crystal & case & functional & remark & lowest eigenvalue of the saddle-point elastic dipole tensor relative to the orientation-averaged ground state (positive for lattice expansion) [eV] & ΔP$_2$ (ΔP$_1$ ≤ ΔP$_2$ ≤ ΔP$_3$), principal values of the saddle-point elastic dipole minus the orientation-averaged ground-state dipole, positive = expansive [eV] & largest principal value of the saddle-point elastic dipole tensor relative to the orientationally averaged ground-state dipole tensor (positive for lattice expansion) [eV] \\
\hline
4H-SiC & interstitial boron diffusion, path: the lowest for long-range travel within one plane, charge +1 & r²SCAN & not checked against measurements & 2.6 & 10.7 & 19.3 \\
ferroelectric orthorhombic HfO$_2$ & interstitial sulfur diffusion, path: the lowest for long-range travel along one line, charge -2 & GGA-PBEsol & a rival form or path lies close; not checked against measurements & -9.8 & 0.3 & 7.3 \\
cubic diamond (C) & interstitial titanium diffusion, path: the lowest for long-range travel, charge 0 & HSE & the same calculation in r2SCAN missed its lab check & -50.7 & 25.8 & 25.8 \\
m-ZrO$_2$ & interstitial copper diffusion, path: the lowest for long-range travel within one plane, charge +1 & HSE & not checked against measurements & -1.9 & 13.0 & 18.1 \\